Simulation summary

Si(001)-(2×1):H, reaction Si2H6(g) + H* → SiH3* + SiH4(g) (exchange with a surface group; the two bonds swap partners) at a surface Ge atom next to Ge, lateral cell area of 2.36 nm² by transition-state theory on ωB97M-V//r²SCAN+rVV10 with a CCSD(T) cluster correction (remark: not checked against measurements) -> log₁₀ of the rate of crossing the barrier from the gas, per free site, in s⁻¹, at p = 1 Torr and T = 400 °C -13.1, log₁₀ of the rate of crossing the barrier from the gas, per free site, in s⁻¹, at p = 1 Torr and T = 600 °C -9.4, log₁₀ of the rate of crossing the barrier from the gas, per free site, in s⁻¹, at p = 1 Torr and T = 800 °C -7.0, log₁₀ of the rate of crossing the barrier from the gas, per free site, in s⁻¹, at p = 1 Torr and T = 1000 °C -5.3, log10 of the surface reaction rate constant in s⁻¹, starting from the adsorbed state, at 400 °C -5.7, log10 of the surface reaction rate constant in s⁻¹, starting from the adsorbed state, at 600 °C -1.3
Si(001)-(2×1):Cl, reaction GeCl2(g) + Cl* → GeCl3* (insertion in a surface bond) at a surface Si atom, lateral cell size 2.36 nm² by transition-state theory on HSE06-D3(BJ)//r²SCAN+rVV10 with a ωB97M-V cluster correction (remark: not checked against measurements) -> base-10 logarithm of the forward reaction rate (s⁻¹ per vacant site) for the gaseous reactant at 1 Torr and 400 °C -4.9, base-10 logarithm of the forward reaction rate (s⁻¹ per vacant site) for the gaseous reactant at 1 Torr and 600 °C -3.5, base-10 logarithm of the forward reaction rate (s⁻¹ per vacant site) for the gaseous reactant at 1 Torr and 800 °C -2.5, base-10 logarithm of the forward reaction rate (s⁻¹ per vacant site) for the gaseous reactant at 1 Torr and 1000 °C -1.9, base-10 logarithm of the forward reaction rate constant (s⁻¹) from the adsorbed complex at 400 °C 3.4, base-10 logarithm of the forward reaction rate constant (s⁻¹) from the adsorbed complex at 600 °C 5.3
hydroxylated α-Al2O3(0001) with 15.3 bridging OH/nm², reaction O-H* + SiH2Cl2 → O-SiH2Cl* + HCl (first ligand exchange), lateral cell area of 1.37 nm² by transition-state theory on rev-vdW-DF2//r²SCAN+rVV10 (remark: r2SCAN+rVV10 missed its lab check on barriers; the products lie above the transition state) -> log₁₀ of the rate of crossing the barrier from the gas, per free site, in s⁻¹, at p = 1 Torr and T = 100 °C 4.0, log₁₀ of the rate of crossing the barrier from the gas, per free site, in s⁻¹, at p = 1 Torr and T = 200 °C 3.2, log₁₀ of the rate of crossing the barrier from the gas, per free site, in s⁻¹, at p = 1 Torr and T = 300 °C 2.7, log₁₀ of the rate of crossing the barrier from the gas, per free site, in s⁻¹, at p = 1 Torr and T = 400 °C 2.4, log10 of the surface reaction rate constant in s⁻¹, starting from the adsorbed state, at 100 °C 9.7, log10 of the surface reaction rate constant in s⁻¹, starting from the adsorbed state, at 200 °C 10.2
β-Si3N4(0001) surface with 6.0 OH/nm² and 6.0 NH/nm², reaction O-H* + HfCl4 → O-HfCl3* + HCl (first ligand exchange), lateral cell area of 1.50 nm² by transition-state theory on rev-vdW-DF2//r²SCAN+rVV10 (remark: r2SCAN+rVV10 missed its lab check on barriers; a lower path may exist; the products lie above the transition state) -> log₁₀ of the rate of crossing the barrier from the gas, per free site, in s⁻¹, at p = 1 Torr and T = 100 °C -4.6, log₁₀ of the rate of crossing the barrier from the gas, per free site, in s⁻¹, at p = 1 Torr and T = 200 °C -3.7, log₁₀ of the rate of crossing the barrier from the gas, per free site, in s⁻¹, at p = 1 Torr and T = 300 °C -3.0, log₁₀ of the rate of crossing the barrier from the gas, per free site, in s⁻¹, at p = 1 Torr and T = 400 °C -2.5, log10 of the surface reaction rate constant in s⁻¹, starting from the adsorbed state, at 100 °C -2.8, log10 of the surface reaction rate constant in s⁻¹, starting from the adsorbed state, at 200 °C 0.4
stepped H-terminated 4H-SiC(000-1) surface with bilayer-high steps, reaction SiH2(g) + H* → SiH3* (insertion in a surface bond) at a surface Si atom at a step's edge, lateral cell area of 2.62 nm² by transition-state theory on RPBE//r²SCAN+rVV10 (remark: not checked against measurements; a structure isn't fully relaxed) -> log₁₀ of the rate of crossing the barrier from the gas, per free site, in s⁻¹, at p = 1 Torr and T = 1100 °C 3.7, log₁₀ of the rate of crossing the barrier from the gas, per free site, in s⁻¹, at p = 1 Torr and T = 1350 °C 3.7, log₁₀ of the rate of crossing the barrier from the gas, per free site, in s⁻¹, at p = 1 Torr and T = 1600 °C 3.6
Ge(100)(2×1) with two Cl atoms per dimer (one on each Ge), etch step (*Ge)2(*GeCl)GeCl + MeOH(g) → (*Ge)2(*GeCl)Ge(OCH3) + HCl(g) (MeOH replacing Cl), 1.28 nm² slab model by transition-state theory on HSE06-D3(BJ)//r²SCAN+rVV10 (remark: r2SCAN+rVV10 missed its lab check on barriers; the products lie above the transition state; the saddle may be that of another motion) -> base-10 logarithm of the reaction rate in s⁻¹ per unoccupied site, starting from the gaseous reactant at 1 Torr and 25 °C -5.2, base-10 logarithm of the reaction rate in s⁻¹ per unoccupied site, starting from the gaseous reactant at 1 Torr and 250 °C -2.5, base-10 logarithm of the reaction rate in s⁻¹ per unoccupied site, starting from the gaseous reactant at 1 Torr and 600 °C -0.9, log10 k (k in s⁻¹, reaction from the adsorbed state, 25 °C) 1.9, log10 k (k in s⁻¹, reaction from the adsorbed state, 250 °C) 6.3, log10 k (k in s⁻¹, reaction from the adsorbed state, 600 °C) 8.6
clean In2O3(111), bixbyite (D5_3) structure, ligand transfer O* + CCl4 → O-CCl3* + Cl*, which hands Cl to a top In atom (originally bonded to 5 O), A = 1.78 nm² per surface cell by transition-state theory on HSE06-D3(BJ)//r²SCAN+rVV10 (remark: not checked against measurements; a lower path may exist; the ligand ends on another atom) -> log10 of the rate per vacant site in s⁻¹ for barrier crossing from the gas phase, 1 Torr and 150 °C 1.0, log10 of the rate per vacant site in s⁻¹ for barrier crossing from the gas phase, 1 Torr and 250 °C 1.2, log10 of the rate per vacant site in s⁻¹ for barrier crossing from the gas phase, 1 Torr and 350 °C 1.4, log10 of the surface reaction rate constant in s⁻¹ at 150 °C, from the adsorbed state 2.5, log10 of the surface reaction rate constant in s⁻¹ at 250 °C, from the adsorbed state 4.6, log10 of the surface reaction rate constant in s⁻¹ at 350 °C, from the adsorbed state 5.9
hydroxylated α-cristobalite SiO2(101) with 4.9 single silanols per nm², reaction O-Mo(NtBu)2(NMe2)* + H2S → O-Mo(NtBu)2(SH)* + HNMe2 (co-reactant's ligand exchange; following O-H* + Mo(NtBu)2(NMe2)2 → O-Mo(NtBu)2(NMe2)* + HNMe2; the grafted Mo is bonded to one O of the surface), lateral cell area of 1.63 nm² by transition-state theory on ωB97M-V//r²SCAN+rVV10 (remark: r2SCAN+rVV10 missed its lab check on barriers; the products lie above the transition state) -> log₁₀ of the rate of crossing the barrier from the gas, per free site, in s⁻¹, at p = 1 Torr and T = 100 °C 2.0, log₁₀ of the rate of crossing the barrier from the gas, per free site, in s⁻¹, at p = 1 Torr and T = 200 °C 1.9, log₁₀ of the rate of crossing the barrier from the gas, per free site, in s⁻¹, at p = 1 Torr and T = 300 °C 1.9, log₁₀ of the rate of crossing the barrier from the gas, per free site, in s⁻¹, at p = 1 Torr and T = 400 °C 1.9, lg(k/s⁻¹), intermediate → TS, at 100 °C 2.9, lg(k/s⁻¹), intermediate → TS, at 200 °C 4.8
Ge(001)-(2×1):Cl, reaction H2(g) + Cl* → H* + HCl(g) (exchange with a surface group; the two bonds swap partners) at a surface Sn atom next to Ge, lateral cell area of 2.56 nm² by transition-state theory on HSE06-D3(BJ)//r²SCAN+rVV10 (remark: not checked against measurements) -> log₁₀ of the rate of crossing the barrier from the gas, per free site, in s⁻¹, at p = 1 Torr and T = 300 °C -10.4, log₁₀ of the rate of crossing the barrier from the gas, per free site, in s⁻¹, at p = 1 Torr and T = 400 °C -8.3, log₁₀ of the rate of crossing the barrier from the gas, per free site, in s⁻¹, at p = 1 Torr and T = 500 °C -6.7
CoCl2(10-14) surface, ligand transfer Cl* + HCOOH → HCOO* + HCl, which hands HCOO to a top Co atom (originally bonded to 5 Cl), A = 1.49 nm² per surface cell by transition-state theory on HSE06-D3(BJ)//r²SCAN+rVV10 (remark: r2SCAN+rVV10 missed its lab check on barriers; the products lie above the transition state) -> log10 of the rate per vacant site in s⁻¹ for barrier crossing from the gas phase, 1 Torr and 150 °C -1.8, log10 of the rate per vacant site in s⁻¹ for barrier crossing from the gas phase, 1 Torr and 250 °C -1.3, log10 of the rate per vacant site in s⁻¹ for barrier crossing from the gas phase, 1 Torr and 350 °C -0.9, log10 of the surface reaction rate constant in s⁻¹ at 150 °C, from the adsorbed state 0.8, log10 of the surface reaction rate constant in s⁻¹ at 250 °C, from the adsorbed state 3.0, log10 of the surface reaction rate constant in s⁻¹ at 350 °C, from the adsorbed state 4.5
hydroxylated HfO2 (monoclinic) (-111), 2.3 terminal + 2.3 bridging OH/nm^2, reaction O-Hf(C5H5)(NMe2)2* + O3 → O-Hf(NMe2)2(C5H5O3)* (oxidant's insertion; following O-H* + HfCp(NMe2)3 → O-Hf(C5H5)(NMe2)2* + HNMe2; the grafted Hf is bonded to two O of the surface), lateral cell area of 1.31 nm² by transition-state theory on r²SCAN+rVV10 (remark: not checked against measurements; a barrierless path may exist; one determinant describes ozone poorly) -> log₁₀ of the rate of crossing the barrier from the gas, per free site, in s⁻¹, at p = 1 Torr and T = 100 °C 1.2, log₁₀ of the rate of crossing the barrier from the gas, per free site, in s⁻¹, at p = 1 Torr and T = 200 °C 1.3, log₁₀ of the rate of crossing the barrier from the gas, per free site, in s⁻¹, at p = 1 Torr and T = 300 °C 1.4, log₁₀ of the rate of crossing the barrier from the gas, per free site, in s⁻¹, at p = 1 Torr and T = 400 °C 1.5, log10 of the surface reaction rate constant in s⁻¹, starting from the adsorbed state, at 100 °C 8.0, log10 of the surface reaction rate constant in s⁻¹, starting from the adsorbed state, at 200 °C 8.8
LaF3(0001) surface, ligand transfer F* + SiCl(CH3)3 → Cl* + SiF(CH3)3, which hands Cl to a top La atom (originally bonded to 9 F), A = 1.33 nm² per surface cell by transition-state theory on r²SCAN+rVV10 (remark: this method missed its lab check on barriers) -> log10 of the rate per vacant site in s⁻¹ for barrier crossing from the gas phase, 1 Torr and 150 °C -2.6, log10 of the rate per vacant site in s⁻¹ for barrier crossing from the gas phase, 1 Torr and 250 °C -2.2, log10 of the rate per vacant site in s⁻¹ for barrier crossing from the gas phase, 1 Torr and 350 °C -1.9, log10 of the surface reaction rate constant in s⁻¹ at 150 °C, from the adsorbed state 2.5, log10 of the surface reaction rate constant in s⁻¹ at 250 °C, from the adsorbed state 4.1, log10 of the surface reaction rate constant in s⁻¹ at 350 °C, from the adsorbed state 5.2
InN(0001) 2×2 (N adatoms, H-covered), reaction H(g) + H* → H2(g) (abstraction by a radical) at a surface N adatom, lateral cell area of 1.30 nm² by transition-state theory on r²SCAN+rVV10 (remark: this method missed its lab check on barriers) -> log₁₀ of the rate of crossing the barrier from the gas, per free site, in s⁻¹, at p = 1 Torr and T = 400 °C 4.6, log₁₀ of the rate of crossing the barrier from the gas, per free site, in s⁻¹, at p = 1 Torr and T = 550 °C 4.8, log₁₀ of the rate of crossing the barrier from the gas, per free site, in s⁻¹, at p = 1 Torr and T = 700 °C 5.0
amorphous InGaZnO4 with 6.9 OH per nm², reaction O-Mg(C5H5)* + H2O → O-Mg(OH)* + CpH (co-reactant's ligand exchange; following O-H* + MgCp2 → O-Mg(C5H5)* + CpH; the grafted Mg is bonded to one O and one OH of the surface), 1.16 nm² cell by transition-state theory on RPBE//r²SCAN+rVV10 (remark: r2SCAN+rVV10 missed its lab check on barriers; one patch of a glass that a learned potential made; the products lie above the transition state) -> log₁₀ of the rate of crossing the barrier from the gas, per free site, in s⁻¹, at p = 1 Torr and T = 200 °C 1.3, log₁₀ of the rate of crossing the barrier from the gas, per free site, in s⁻¹, at p = 1 Torr and T = 300 °C 1.4, log₁₀ of the rate of crossing the barrier from the gas, per free site, in s⁻¹, at p = 1 Torr and T = 400 °C 1.5